In3B3P5As (P3m1), Cd substituting for In (site 2 of 3), 1 in 9 by PBEsol → N(E) within ~0.4 eV of EF 0.158 states/eV per atom
Y4Mg6SiGe3 (#1) by HSE06 (remark: doubtful: it includes the strain energy of another functional's geometry) → formation enthalpy -0.54 eV/atom